Relaxed structures from a DFT study of these cases:
- an N vacancy with added 2 H near the interface of Al2O3 on GaN(0001)
- an N vacancy near the interface of Al2O3 on GaN(0001)

They can include metastable forms and reference structures, such as a clean host or a free molecule. Learned potentials proposed many of the starting structures, and made any amorphous part.

A periodic cell (Al52Ga75H6N74O79, charge -3), relaxed in r2SCAN:
286
Lattice="11.4785 0 0 -0.4415 11.47 0 -0.3313 -0.3754 23.6772" pbc="T T T"
N 7.857 5.479 0.02
N 0.788 10.074 0.017
N 8.736 2.437 0.088
N 2.524 3.987 0.072
N 10.95 4.769 0.084
N 4.747 6.249 0.138
N 6.96 8.539 0.132
N 6.536 0.158 0.212
N 0.333 1.668 0.162
N 1.683 7.049 0.224
N 3.905 9.353 0.172
N 10.041 7.818 0.271
N 9.146 10.87 0.266
Ga 5.154 1.466 0.667
Ga 2.154 2.174 0.689
Ga 10.473 2.994 0.742
Ga 7.354 3.719 0.664
Ga 4.312 4.457 0.736
Ga 2.54 10.61 0.734
Ga 8.296 0.716 0.84
Ga 1.216 5.229 0.778
Ga 9.577 5.987 0.78
Ga 6.551 6.734 0.757
Ga 3.482 7.557 0.798
Ga 0.339 8.342 0.816
Ga 5.668 9.814 0.816
Ga 10.96 11.32 0.783
Ga 8.682 9.064 0.875
N 5.182 1.43 2.646
N 2.11 2.182 2.645
N 10.498 2.954 2.685
N 7.393 3.716 2.652
N 4.312 4.478 2.683
N 1.224 5.249 2.709
N 9.607 6.005 2.719
N 6.529 6.777 2.706
N 3.438 7.55 2.724
N 0.352 8.319 2.74
N 5.648 9.845 2.743
N 2.537 10.608 2.688
N 10.952 11.36 2.718
N 8.283 0.68 2.759
N 8.722 9.078 2.789
Ga 3.429 0.921 3.341
Ga 0.351 1.685 3.349
Ga 5.637 3.205 3.331
Ga 2.552 3.959 3.335
Ga 6.504 0.173 3.369
Ga 8.725 2.474 3.363
Ga 10.933 4.734 3.36
Ga 7.838 5.489 3.352
Ga 4.761 6.261 3.35
Ga 1.673 7.031 3.377
Ga 10.06 7.789 3.385
Ga 6.954 8.557 3.401
Ga 3.867 9.342 3.366
Ga 0.794 10.096 3.401
Ga 9.177 10.872 3.392
N 6.514 0.173 5.305
N 3.424 0.922 5.285
N 0.346 1.682 5.291
N 8.734 2.461 5.305
N 5.641 3.215 5.278
N 2.553 3.958 5.266
N 10.923 4.731 5.286
N 7.844 5.508 5.288
N 4.761 6.278 5.283
N 1.666 7.023 5.299
N 10.066 7.797 5.317
N 6.965 8.581 5.327
N 3.867 9.344 5.297
N 0.786 10.088 5.33
N 9.183 10.874 5.324
Ga 4.307 4.496 5.93
Ga 1.22 5.228 5.938
Ga 8.287 0.673 5.964
Ga 5.181 1.442 5.957
Ga 2.104 2.193 5.974
Ga 10.508 2.954 5.976
Ga 7.403 3.733 5.954
Ga 9.612 6.012 5.961
Ga 6.527 6.789 5.953
Ga 3.425 7.551 5.962
Ga 0.358 8.291 6.01
Ga 8.749 9.081 5.973
Ga 5.628 9.857 5.969
Ga 2.549 10.612 5.983
Ga -0.526 11.373 5.992
N 1.193 5.17 7.831
N -0.075 -0.101 7.926
N 8.289 0.67 7.902
N 5.17 1.458 7.892
N 2.097 2.18 7.914
N 10.503 2.933 7.916
N 7.404 3.744 7.89
N 4.303 4.52 7.858
N 9.608 6.013 7.888
N 6.553 6.821 7.878
N 3.429 7.564 7.867
N 0.36 8.282 7.931
N 8.766 9.098 7.901
N 5.633 9.883 7.9
N 2.547 10.618 7.911
Ga 8.729 2.458 8.543
Ga 5.616 3.254 8.518
Ga 4.763 6.324 8.501
Ga 6.987 8.624 8.525
Ga 6.506 0.208 8.559
Ga 3.413 0.922 8.599
Ga 0.348 1.666 8.627
Ga 2.542 3.981 8.558
Ga 10.92 4.741 8.576
Ga 7.85 5.538 8.563
Ga 10.077 7.784 8.594
Ga 3.858 9.333 8.575
Ga 0.798 10.057 8.617
Ga 9.198 10.88 8.577
Ga 1.656 6.937 8.723
H 2.161 7.888 10.181
N 5.607 3.311 10.435
N 4.84 6.382 10.405
N 6.507 0.314 10.496
N 3.393 0.956 10.545
N 8.716 2.476 10.471
N 2.567 3.983 10.491
N 10.825 4.723 10.517
N 7.817 5.551 10.514
N 10.014 7.779 10.509
N 7.008 8.713 10.451
N 3.943 9.477 10.503
N 0.806 10.08 10.537
N 9.218 10.919 10.521
N 0.333 1.666 10.616
Ga 1.201 5.5 10.943
Ga 7.374 3.754 11.047
Ga 10.463 2.96 11.124
Ga 4.306 4.641 11.054
Ga 6.546 6.909 11.078
Ga 8.808 9.129 11.091
Ga 5.682 9.986 11.061
Ga 8.292 0.707 11.166
Ga 5.131 1.571 11.155
Ga 2.107 2.267 11.198
Ga 9.568 6.034 11.23
Ga 3.499 7.652 11.158
Ga 2.534 10.621 11.197
Ga 0.503 8.056 11.267
Ga -0.481 11.287 11.256
H 2.593 6.309 11.633
H 8.338 0.674 12.703
O 0.941 4.968 12.811
O 4.825 1.963 12.941
O 7.302 3.409 12.887
O 4.757 4.825 12.919
O 6.702 7.421 12.853
O 4.076 7.66 12.933
O 9.132 9.03 12.945
O 5.485 10.072 12.903
O 1.811 2.434 13.08
O 10.344 2.958 13.082
O 9.072 6.119 13.122
O -0.198 10.806 13.094
O 2.611 10.911 13.112
Al 5.585 3.355 13.73
Al 8.26 7.693 13.674
O 0.152 7.916 13.712
Al 0.447 3.568 13.775
Al 5.434 8.44 13.81
Al 8.701 2.887 13.872
Al 4.038 6.169 13.869
Al 0.795 6.346 13.899
Al 4.232 10.88 13.889
Al 10.643 9.346 14.035
Al 1.613 -0.163 14.298
Al 2.799 2.5 14.56
O 2.429 6.183 14.707
O 8.609 1.328 14.78
O -0.348 5.215 14.859
Al 9.307 5.694 14.894
O 6.981 8.62 14.904
O 5.465 0.493 15.025
O 4.114 3.618 15.013
O 4.318 9.442 14.969
O 0.338 0.941 15.088
O 5.088 6.836 15.104
O 6.606 2.973 15.246
O 8.942 3.98 15.205
O 9.428 7.529 15.178
O 2.951 0.875 15.293
O 9.474 10.244 15.255
Al 10.116 0.517 15.361
O 1.319 3.236 15.41
O 0.79 9.928 15.361
Al 6.971 1.175 15.591
O 7.492 5.882 15.774
Al 7.982 9.624 15.974
Al 6.492 7.297 16.137
Al 7.443 4.176 16.33
Al 4.435 0.854 16.493
Al 2.414 6.458 16.456
Al 0.601 1.963 16.62
Al -0.167 4.988 16.615
Al 4.052 9.14 16.626
O 7.231 11.08 16.552
Al 4.356 3.971 16.728
O 2.551 8.2 16.815
O 10.318 1.334 16.901
Al 0.999 9.182 16.887
O 0.805 6.318 17.014
Al 9.576 7.559 17.01
O 9.748 5.782 17.051
O 6.111 1.418 17.223
O 7.96 8.304 17.176
O 3.807 2.39 17.311
O 5.917 4.47 17.43
O 3.272 5.237 17.424
O 5.307 8.055 17.361
O 10.805 8.803 17.423
O 3.932 10.739 17.446
O -0.116 3.484 17.542
O 8.491 3.765 17.812
Al 9.577 2.423 18.038
Al 7.13 0.351 18.068
O 1.48 1.385 18.122
O 1.57 9.855 18.505
Al 9.06 5.313 18.714
O 8.472 1.159 18.776
Al 3.303 2.322 18.988
O 9.694 7.217 19.067
Al 5.055 7.657 19.058
Al 10.258 9.235 19.095
Al 1.509 -0.027 19.207
Al 5.885 4.614 19.231
O 5.889 10.757 19.231
O 2.117 3.672 19.328
Al 2.911 5.316 19.341
Al 4.066 10.635 19.327
O -0.641 10.968 19.291
Al 0.298 3.417 19.394
O 3.736 8.791 19.437
O 8.679 10.09 19.356
O 10.553 2.144 19.542
O 10.689 4.911 19.533
O 4.64 5.996 19.461
O 1.675 6.633 19.506
O 3.383 0.598 19.599
Al 9.847 0.448 19.664
O 4.8 3.248 19.705
O 7.533 5.188 19.723
Al 1.934 8.434 19.656
Al -0.189 6.643 19.818
Al 7.102 9.647 19.829
O 6.487 8.056 19.934
O 0.116 8.492 20.089
O 1.559 -0.28 21.134
O 6.722 2.056 21.339
O 0.54 3.571 21.316
O 3.033 5.108 21.297
O 3.97 10.614 21.312
O 9.31 0.596 21.404
O 3.387 2.265 21.548
O 5.804 4.75 21.526
O 2.034 8.653 21.475
Al 5.234 2.915 21.563
O 8.952 3.83 21.572
O 10.804 6.312 21.57
O 7.224 9.737 21.608
Al 3.154 0.441 21.665
Al 7.6 5.112 21.653
O 8.018 6.902 21.722
O 4.822 7.631 21.739
O 10.013 9.246 21.733
Al 0.461 9.58 21.749
Al 8.344 2.105 21.879
Al 2.231 3.623 21.87
Al 10.606 4.502 21.864
Al 4.469 5.88 21.95
Al 6.625 8.049 21.875
Al 3.663 8.996 21.998
Al 9.628 7.509 22.124
Al 8.745 10.45 22.128
H -0.015 1.27 22.818
H 6.238 -0.243 22.868
H 1.344 6.702 22.882
N 3.089 0.492 23.635
N 5.256 2.846 23.631

A periodic cell (Al52Ga75H6N74O79, charge +1), relaxed in r2SCAN:
286
Lattice="11.4785 0 0 -0.4415 11.47 0 -0.3313 -0.3754 23.6772" pbc="T T T"
N 7.859 5.489 0.033
N 0.795 10.078 0.032
N 8.739 2.446 0.107
N 2.529 4.002 0.064
N 10.951 4.776 0.119
N 6.962 8.546 0.148
N 6.539 0.162 0.227
N 0.336 1.676 0.176
N 4.748 6.259 0.16
N 1.683 7.054 0.25
N 3.904 9.356 0.186
N 10.043 7.826 0.3
N 9.154 10.879 0.288
Ga 5.163 1.475 0.667
Ga 2.158 2.187 0.682
Ga 7.358 3.73 0.673
Ga 4.315 4.461 0.739
Ga 2.546 10.62 0.737
Ga 10.475 2.995 0.757
Ga 1.223 5.233 0.791
Ga 9.572 5.995 0.798
Ga 6.555 6.742 0.769
Ga 3.481 7.564 0.814
Ga 0.343 8.348 0.831
Ga 5.67 9.819 0.824
Ga 10.967 11.328 0.792
Ga 8.298 0.722 0.85
Ga 8.68 9.075 0.89
N 5.189 1.434 2.657
N 2.113 2.186 2.651
N 10.499 2.954 2.705
N 7.397 3.722 2.672
N 4.315 4.481 2.698
N 1.226 5.248 2.735
N 9.605 6.007 2.744
N 6.531 6.779 2.73
N 2.545 10.612 2.701
N 10.954 11.362 2.734
N 8.287 0.68 2.776
N 3.439 7.551 2.752
N 0.354 8.32 2.767
N 8.72 9.08 2.81
N 5.652 9.843 2.761
Ga 3.436 0.927 3.328
Ga 0.355 1.687 3.341
Ga 5.643 3.206 3.327
Ga 2.558 3.956 3.327
Ga 4.766 6.261 3.35
Ga 6.508 0.174 3.364
Ga 8.725 2.473 3.363
Ga 10.928 4.733 3.357
Ga 7.837 5.491 3.362
Ga 1.674 7.031 3.377
Ga 10.056 7.791 3.381
Ga 6.957 8.556 3.412
Ga 3.873 9.347 3.362
Ga 0.799 10.104 3.39
Ga 9.179 10.872 3.394
N 6.517 0.165 5.316
N 3.431 0.922 5.289
N 0.349 1.681 5.301
N 8.732 2.452 5.32
N 5.645 3.217 5.292
N 2.559 3.95 5.279
N 10.913 4.724 5.305
N 7.845 5.511 5.319
N 4.762 6.277 5.308
N 1.664 7.017 5.334
N 10.062 7.792 5.335
N 3.874 9.34 5.316
N 0.792 10.095 5.337
N 9.185 10.861 5.344
N 6.971 8.571 5.359
Ga 5.191 1.439 5.939
Ga 7.407 3.728 5.948
Ga 4.315 4.49 5.921
Ga 1.211 5.196 5.883
Ga 3.441 7.554 5.924
Ga 0.341 8.313 5.949
Ga 11.391 -0.094 5.972
Ga 8.288 0.663 5.954
Ga 2.108 2.181 5.953
Ga 10.501 2.939 5.959
Ga 9.609 6.012 5.963
Ga 6.525 6.782 5.967
Ga 8.751 9.073 5.983
Ga 5.64 9.854 5.963
Ga 2.558 10.618 5.957
N 1.185 5.147 7.822
N -0.071 -0.11 7.926
N 8.297 0.646 7.909
N 5.187 1.45 7.888
N 2.099 2.179 7.92
N 10.506 2.918 7.924
N 7.416 3.74 7.901
N 4.305 4.518 7.876
N 9.611 6.018 7.926
N 6.521 6.806 7.923
N 3.406 7.561 7.898
N 0.367 8.299 7.927
N 8.79 9.063 7.944
N 5.639 9.859 7.915
N 2.559 10.624 7.903
Ga 1.647 6.934 8.314
Ga 6.515 0.192 8.547
Ga 8.724 2.433 8.527
Ga 5.634 3.239 8.495
Ga 2.565 3.957 8.513
Ga 10.889 4.71 8.542
Ga 4.742 6.308 8.533
Ga 6.995 8.605 8.534
Ga 3.436 0.93 8.562
Ga 0.35 1.652 8.609
Ga 7.838 5.529 8.568
Ga 10.104 7.772 8.613
Ga 3.867 9.354 8.552
Ga 0.816 10.096 8.568
Ga 9.205 10.865 8.572
H 1.413 6.427 9.934
N 5.625 3.296 10.421
N 6.504 0.264 10.493
N 3.421 0.978 10.518
N 8.716 2.446 10.463
N 2.588 3.993 10.497
N 10.833 4.703 10.531
N 7.804 5.569 10.538
N 4.661 6.409 10.467
N 7.05 8.667 10.472
N 3.894 9.436 10.489
N 0.852 10.103 10.517
N 9.242 10.879 10.524
N 0.349 1.637 10.614
N 10.261 7.748 10.597
Ga 7.391 3.737 11.047
Ga 1.151 5.117 11.01
Ga 5.171 1.548 11.148
Ga 10.444 2.888 11.123
Ga 4.367 4.598 11.063
Ga 6.47 6.9 11.098
Ga 8.871 9.091 11.1
Ga 5.684 9.939 11.068
Ga 8.29 0.663 11.17
Ga 2.122 2.219 11.19
Ga 0.681 8.272 11.182
Ga 2.578 10.683 11.185
Ga 9.557 6.032 11.279
Ga 3.344 7.745 11.251
Ga -0.491 11.269 11.282
H 8.35 0.605 12.703
O 1.032 5.117 12.848
O 4.813 1.901 12.932
O 7.307 3.345 12.864
O 4.842 4.768 12.9
O 6.64 7.403 12.867
O 9.15 8.966 12.946
O 5.408 10.041 12.891
O 1.823 2.493 13.03
O 4.013 7.576 12.952
O 10.359 2.958 13.054
O 9.071 6.14 13.142
O -0.2 10.686 13.094
O 2.58 10.854 13.093
O 0.429 7.896 13.585
Al 5.607 3.277 13.739
Al 8.199 7.685 13.688
Al 0.45 3.582 13.763
Al 5.384 8.442 13.843
H 1.192 8.461 13.819
Al 8.702 2.88 13.873
Al 4.19 6.089 13.889
Al 4.206 10.921 13.914
Al 10.53 9.302 14.146
Al 1.594 -0.223 14.315
Al 0.899 6.246 14.265
Al 2.815 2.461 14.53
O 2.624 6.091 14.701
O 8.61 1.32 14.756
O -0.379 5.046 14.778
Al 9.321 5.696 14.918
O 7.01 8.649 14.88
O 5.491 0.499 15.041
O 4.133 3.579 14.995
O 4.289 9.452 14.98
O 0.368 0.864 15.126
O 5.154 6.868 15.112
O 9.632 7.619 15.112
O 2.984 0.811 15.229
O 6.621 2.975 15.239
O 8.911 3.993 15.179
O 1.342 3.197 15.348
O 0.768 9.76 15.28
O 9.45 10.289 15.282
Al 10.116 0.564 15.383
Al 6.988 1.186 15.616
O 7.574 5.952 15.732
Al 7.96 9.671 15.993
Al 6.546 7.34 16.171
Al 7.438 4.212 16.304
O 0.822 6.481 16.328
Al 2.565 6.505 16.422
Al 4.456 0.866 16.516
Al 0.628 2.003 16.639
Al -0.106 5.011 16.57
O 7.222 11.111 16.583
Al 4.343 3.955 16.726
Al 4.099 9.186 16.669
O 10.309 1.514 16.839
O 2.608 8.222 16.829
Al 1.028 9.165 16.903
O 9.837 5.82 16.977
Al 9.634 7.596 17.01
O 7.999 8.293 17.114
O 6.12 1.46 17.234
O 3.787 2.384 17.311
O 5.912 4.521 17.38
O 3.215 5.213 17.411
O 5.35 8.086 17.369
O 10.838 8.833 17.436
O 0.084 3.59 17.54
O 3.955 10.771 17.466
O 8.511 3.837 17.776
Al 7.107 0.379 18.106
O 1.477 1.359 18.088
Al 9.511 2.448 18.065
O 1.574 9.864 18.492
Al 9.072 5.359 18.706
O 8.474 1.174 18.78
Al 3.353 2.341 19.027
O 9.692 7.222 19.007
Al 5.071 7.681 19.078
Al 10.267 9.283 19.11
Al 1.522 -0.012 19.208
Al 5.894 4.648 19.213
O 1.617 6.64 19.337
O 8.677 10.11 19.338
O 5.886 10.782 19.262
O -0.637 11.002 19.289
Al 0.314 3.463 19.399
O 2.149 3.669 19.375
Al 2.91 5.329 19.356
O 4.634 6.013 19.408
O 3.733 8.801 19.418
Al 4.069 10.648 19.371
O 10.557 2.191 19.499
O 10.697 4.953 19.482
O 3.385 0.611 19.605
Al 1.931 8.44 19.648
Al 9.86 0.482 19.683
O 4.837 3.267 19.684
O 7.539 5.213 19.706
Al -0.222 6.666 19.846
O 6.505 8.086 19.94
Al 7.11 9.682 19.867
O 0.109 8.498 20.087
O 1.571 -0.288 21.134
O 6.735 2.07 21.339
O 0.531 3.613 21.312
O 3.017 5.172 21.286
O 3.958 10.611 21.319
O 9.328 0.618 21.413
O 3.406 2.291 21.536
O 5.799 4.775 21.523
O 2.034 8.62 21.465
Al 5.253 2.933 21.572
O 8.956 3.848 21.578
O 10.785 6.32 21.577
O 7.239 9.756 21.635
Al 3.156 0.456 21.676
Al 7.601 5.128 21.656
O 8.022 6.916 21.729
O 4.827 7.641 21.733
O 10.02 9.256 21.741
Al 0.47 9.582 21.766
Al 8.348 2.122 21.899
Al 2.234 3.652 21.851
Al 10.601 4.511 21.914
Al 6.631 8.065 21.891
Al 4.468 5.898 21.978
Al 3.657 8.993 22.012
Al 9.622 7.525 22.157
Al 8.761 10.47 22.15
H -0.02 1.276 22.832
H 6.248 -0.244 22.884
H 1.35 6.709 22.907
N 3.094 0.505 23.641
N 5.264 2.857 23.641

A periodic cell (Al52Ga75H6N74O79, charge -2, net moment 1 μB), relaxed in r2SCAN:
286
Lattice="11.4785 0 0 -0.4415 11.47 0 -0.3313 -0.3754 23.6772" pbc="T T T"
N 2.522 4.009 0.047
N 7.854 5.495 0.021
N 0.789 10.088 0.027
N 8.733 2.457 0.103
N 10.945 4.785 0.11
N 6.957 8.556 0.14
N 6.532 0.176 0.217
N 0.328 1.689 0.175
N 4.743 6.264 0.161
N 1.676 7.064 0.239
N 3.899 9.366 0.173
N 10.033 7.836 0.297
N 9.146 10.896 0.281
Ga 5.147 1.485 0.662
Ga 2.15 2.2 0.686
Ga 7.345 3.738 0.67
Ga 4.302 4.464 0.736
Ga 2.537 10.63 0.734
Ga 10.469 3.01 0.765
Ga 1.219 5.24 0.785
Ga 9.568 6.002 0.798
Ga 6.552 6.751 0.764
Ga 3.473 7.574 0.809
Ga 0.335 8.359 0.829
Ga 5.662 9.832 0.814
Ga 10.962 11.34 0.794
Ga 8.289 0.735 0.851
Ga 8.674 9.09 0.887
N 5.172 1.446 2.651
N 2.1 2.206 2.657
N 10.49 2.972 2.712
N 7.381 3.732 2.665
N 4.296 4.488 2.692
N 1.217 5.263 2.726
N 9.599 6.015 2.744
N 6.527 6.79 2.717
N 3.431 7.567 2.742
N 5.645 9.861 2.746
N 2.527 10.63 2.692
N 10.944 11.377 2.733
N 8.278 0.696 2.773
N 0.343 8.333 2.759
N 8.712 9.095 2.805
Ga 3.417 0.942 3.339
Ga 5.626 3.219 3.333
Ga 4.759 6.268 3.337
Ga 6.496 0.191 3.364
Ga 0.345 1.699 3.359
Ga 8.714 2.49 3.37
Ga 2.539 3.977 3.352
Ga 10.93 4.749 3.379
Ga 7.828 5.499 3.363
Ga 1.663 7.045 3.379
Ga 10.047 7.803 3.387
Ga 6.945 8.57 3.404
Ga 3.861 9.37 3.35
Ga 0.786 10.114 3.398
Ga 9.171 10.887 3.399
N 6.506 0.19 5.312
N 3.404 0.939 5.299
N 0.336 1.688 5.317
N 8.722 2.474 5.323
N 5.623 3.231 5.294
N 2.53 3.984 5.308
N 10.923 4.745 5.328
N 7.832 5.514 5.314
N 4.762 6.279 5.28
N 1.658 7.043 5.321
N 10.047 7.801 5.334
N 6.954 8.585 5.344
N 3.861 9.379 5.289
N 0.772 10.1 5.34
N 9.176 10.878 5.344
Ga 5.165 1.454 5.945
Ga 4.296 4.51 5.939
Ga 3.449 7.578 5.885
Ga 11.383 -0.091 6.003
Ga 8.282 0.682 5.958
Ga 2.088 2.208 5.983
Ga 10.493 2.958 5.978
Ga 7.386 3.736 5.963
Ga 1.207 5.257 5.965
Ga 9.594 6.019 5.97
Ga 6.515 6.794 5.961
Ga 0.331 8.313 5.978
Ga 8.734 9.088 5.979
Ga 5.624 9.875 5.952
Ga 2.53 10.628 5.975
N 3.475 7.605 7.789
N 8.29 0.666 7.906
N 5.143 1.464 7.891
N 2.072 2.217 7.947
N 10.495 2.934 7.933
N 7.379 3.735 7.918
N 4.28 4.54 7.891
N 1.179 5.26 7.922
N 9.574 6.009 7.916
N 6.523 6.818 7.91
N 0.327 8.285 7.931
N 8.754 9.084 7.926
N 5.629 9.896 7.896
N 2.51 10.623 7.926
N -0.081 -0.119 7.96
Ga 6.5 0.225 8.522
Ga 8.714 2.447 8.547
Ga 5.588 3.247 8.52
Ga 4.74 6.338 8.518
Ga 1.72 7.051 8.469
Ga 6.965 8.623 8.523
Ga 3.859 9.364 8.527
Ga 3.389 0.932 8.583
Ga 0.326 1.654 8.634
Ga 2.524 4.013 8.57
Ga 10.869 4.732 8.579
Ga 7.812 5.525 8.575
Ga 10.043 7.768 8.608
Ga 0.774 10.038 8.639
Ga 9.182 10.868 8.59
H 2.326 7.2 9.927
N 6.483 0.314 10.455
N 3.337 0.947 10.539
N 8.685 2.433 10.483
N 5.546 3.274 10.459
N 2.482 4.111 10.528
N 10.728 4.654 10.532
N 7.737 5.518 10.542
N 4.755 6.377 10.465
N 6.953 8.694 10.461
N 3.889 9.459 10.47
N 9.202 10.873 10.541
N 0.316 1.588 10.631
N 9.95 7.724 10.551
N 0.784 9.861 10.599
Ga 0.986 5.432 10.995
Ga 5.639 10.011 11.006
Ga 5.098 1.514 11.14
Ga 10.43 2.87 11.149
Ga 7.334 3.7 11.057
Ga 4.295 4.61 11.083
Ga 6.499 6.898 11.108
Ga 8.742 9.104 11.127
Ga 8.262 0.666 11.182
Ga 2.063 2.282 11.169
Ga 3.564 7.723 11.218
Ga 2.486 10.595 11.204
Ga 9.468 5.972 11.271
Ga 0.32 7.925 11.286
Ga -0.501 11.183 11.303
H 2.112 7.61 11.856
H 8.28 0.595 12.716
O 0.993 4.976 12.817
O 5.408 10.239 12.835
O 7.295 3.314 12.882
O 4.807 4.759 12.939
O 6.684 7.448 12.873
O 4.821 1.78 12.981
O 1.844 2.43 13.026
O 4.223 7.613 13.015
O 9.061 8.99 12.971
O 10.38 2.949 13.107
O -0.257 10.718 13.133
O 2.548 10.826 13.085
O 9.057 6.084 13.171
O 0.1 7.819 13.272
Al 8.227 7.638 13.716
Al 5.465 8.688 13.721
Al 5.6 3.237 13.756
Al 0.509 3.549 13.772
Al 8.719 2.892 13.904
Al 4.162 6.117 13.921
Al 0.839 6.35 13.912
Al 4.16 11.141 13.907
Al 10.585 9.206 14.085
Al 1.148 11.072 14.331
Al 2.841 2.358 14.502
O 2.484 6.195 14.583
O 8.682 1.321 14.785
O -0.247 5.23 14.883
O 6.904 8.587 14.929
O 4.375 9.556 14.934
O 4.146 3.487 14.988
Al 9.402 5.706 14.952
O 5.596 0.535 15.082
O 9.559 7.605 15.139
O 3.133 0.705 15.177
O 6.676 2.983 15.242
O 8.959 4.021 15.195
O 0.711 9.554 15.237
O 0.482 0.737 15.25
O 1.387 3.115 15.328
O 9.438 10.248 15.274
Al 10.196 0.508 15.391
O 4.851 6.524 15.496
Al 7.08 1.201 15.648
O 7.53 5.954 15.739
Al 7.947 9.63 15.986
Al 6.422 7.27 16.191
Al 7.454 4.229 16.307
Al 2.77 6.57 16.301
Al 4.555 0.901 16.532
Al 0.67 2.038 16.649
Al 4.165 9.287 16.619
O 7.251 11.09 16.603
Al 4.347 3.99 16.694
Al 0.035 5.229 16.657
O 0.945 6.745 16.673
O 10.359 1.581 16.801
O 2.767 8.271 16.764
Al 1.001 8.781 16.815
O 9.86 5.845 16.993
Al 9.561 7.602 17.044
O 7.948 8.291 17.148
O 6.206 1.497 17.269
O 3.832 2.392 17.299
O 5.923 4.494 17.396
O 3.169 5.194 17.379
O 5.373 8.177 17.387
O 10.767 8.827 17.429
O 0.19 3.698 17.517
O 4.03 10.823 17.496
O 8.528 3.853 17.779
Al 9.522 2.463 18.036
Al 7.148 0.364 18.118
O 1.542 1.406 18.116
O 1.542 9.765 18.424
Al 9.08 5.367 18.719
O 8.521 1.174 18.762
Al 3.311 2.32 18.987
O 9.66 7.195 19.043
Al 1.57 -0.069 19.128
Al 5.06 7.705 19.066
Al 10.308 9.332 19.073
Al 5.883 4.637 19.212
O -0.608 11.044 19.234
Al 2.905 5.343 19.319
O 5.933 10.785 19.291
Al 0.336 3.498 19.374
O 2.164 3.679 19.396
O 4.63 6.025 19.364
O 1.62 6.645 19.413
O 8.716 10.124 19.363
Al 4.115 10.656 19.389
O 10.585 2.223 19.457
O 10.702 4.96 19.499
O 3.741 8.825 19.463
O 3.398 0.586 19.593
Al 1.927 8.448 19.646
Al 9.902 0.514 19.68
O 4.823 3.256 19.686
O 7.533 5.204 19.708
Al -0.23 6.682 19.859
O 6.499 8.078 19.943
Al 7.149 9.654 19.853
O 0.089 8.512 20.092
O 1.578 -0.311 21.1
O 6.738 2.078 21.329
O 0.53 3.619 21.304
O 3.032 5.17 21.279
O 3.976 10.626 21.335
O 9.347 0.639 21.404
O 3.395 2.278 21.53
O 5.794 4.782 21.508
O 2.027 8.627 21.468
Al 5.241 2.93 21.551
O 8.957 3.853 21.57
Al 7.596 5.133 21.648
O 10.782 6.33 21.587
O 7.256 9.751 21.624
Al 3.144 0.452 21.666
O 8.018 6.92 21.725
O 4.825 7.638 21.734
Al 2.237 3.655 21.827
O 10.023 9.27 21.758
Al 0.467 9.583 21.766
Al 8.348 2.134 21.9
Al 10.603 4.518 21.904
Al 6.627 8.068 21.889
Al 4.465 5.898 21.984
Al 3.655 8.997 21.997
Al 8.766 10.485 22.143
Al 9.616 7.537 22.155
H -0.028 1.295 22.831
H 6.237 -0.225 22.873
H 1.342 6.718 22.896
N 3.08 0.512 23.632
N 5.254 2.865 23.624
